[r2SCAN+rVV10] Bi2OSe2 (P4/nmm, No. 129): sliding energy barrier = 14.64 meV/Å^2, interlayer slip barrier (harder-to-shear interface if there are two) = 14.64 meV/Å^2